{"formula": "bare cubic TaN(100), distorted", "case": "O atom (in ClMoO2; bonded to Mo, and to Ta of the surface; one of 2 alike) of the adsorbed product of the step MoO2Cl2 → MoO2Cl* + Cl*, coverage 0.65 per nm²", "xc": "r2SCAN on r2SCAN+rVV10 geometries", "remark": "the thin slab distorts; the surface is metastable, as it has a lower form; the program warned about the relaxation's electronic state; the product may have lower forms", "Bader charge of O (ground state) [e]": -1.08, "Bader charge of O (with the core hole, counting its charge) [e]": -0.72, "adsorbate's gain of Bader electrons with the core hole (which overstates the charge transfer)": 0.79, "range of the initial-state O 1s shifts over the like atoms (highest less lowest) [eV]": 0.23}
{"formula": "Al(111) (clean surface)", "case": "C atom (in CH3; bonded to 3 H, and to Al of the surface; one of 2 alike) of the adsorbed product of the step AlMe2* → AlMe* + Me* (earlier: AlMe3 monomer dissociates at its bond to Me), adsorbed at an areal density of 0.91/nm²", "xc": "RPBE ΔSCF on r2SCAN+rVV10 geometries", "remark": "not checked against measurements; the product may have lower forms", "core-level C 1s binding-energy shift (relative to C bonded to 3 H and Al in gaseous AlMe3, after adding the adsorbate-free surface's work function) [eV]": -2.32}
{"formula": "gas-phase dissociative electron attachment e⁻ + Se(NHMe)(NEtMe) → Se(NEtMe)⁻ + NHMe", "xc": "CCSD(T)//ωB97X-D3(BJ)", "remark": "not checked against measurements", "thermochemical threshold energy at 0 K [eV]": 0.53}
{"formula": "amorphous mixed oxide of indium, gallium and zinc in the atomic proportions 4:1:1", "case": "O atom (bonded to 1 In, 1 Ga and 1 Zn; 3.32 Å from the defect) at an O vacancy holding one H (charge +1; as H on metal; the missing O was bonded to 2 In and 1 Ga; nearest metals Ga at 1.7 Å, In at 2.4 Å, In at 2.6 Å, In at 3.3 Å and In at 3.6 Å)", "xc": "r2SCAN", "remark": "such values missed their lab check; a learned potential made the glass", "quadrupole coupling C_Q of ¹⁷O [MHz]": 4.95, "field-gradient asymmetry η": 0.38}